First-principles data

## CoO6Sr3Y (R-3c), (11-20) facet, top layer 2 Sr, then 2 O, from the bulk band edges
r2SCAN+U results
ionization potential: 3.52 eV

## BaLa2MnS5 (I4/mcm), (101) surface, ending in S over BaMn, from the bulk band edges
HSE06 hybrid DFT results
ionization potential: 4.89 eV

## double perovskite barium magnesium tungstate, (100) facet, top layer O, then 2 Ba, from the bulk band edges
HSE06 hybrid DFT results
ionization potential: 4.90 eV

## Ca4O9Ru2 (P21/c), (10-1) facet, top layer O, then Ca3O, from the bulk band edges
HSE06 hybrid DFT results
ionization potential: 5.24 eV

## Li2Ta4O11 (R-3c), (01-12) surface, ending in half a plane of Li over O, from the bulk band edges
HSE06 hybrid DFT results
ionization potential: 9.42 eV

## Ba2NbO6Tb (I4/m), (110) facet, top layer O, then 2 Ba, from the bulk band edges
r2SCAN meta-GGA results
remark: 4f levels left out
ionization potential: 4.17 eV

## AuCdCsS2 (Cmme), (241) facet, top layer S, then Cs, from the bulk band edges
HSE06 hybrid DFT results
ionization potential: 5.13 eV

## CoO6Y3 (Cmc21), (100) facet, top layer half a plane of O, then Y, half a plane of O and YCoO2, from the bulk band edges
r2SCAN+U results
ionization potential: 5.89 eV

## HgRbSbSe3 (P21/c), (010) facet, top layer half a plane of Sb, then 2 Se, from the bulk band edges
r2SCAN+rVV10 results
ionization potential: 5.62 eV

## As2S2Se (P21/c), (101) facet, top layer half a plane of As2S2, then AsSeS, from the bulk band edges
r2SCAN+rVV10 results
ionization potential: 5.59 eV

## CaSc2O4 (calcium scandate) (Pnma), (100) facet, top layer Ca, then O, from the bulk band edges
r2SCAN meta-GGA results
ionization potential: 4.79 eV

## AlTaO4 (aluminum tantalate) (C2/m), (40-1) facet, top layer 2 O, then Ta, from the bulk band edges
HSE06 hybrid DFT results
ionization potential: 8.51 eV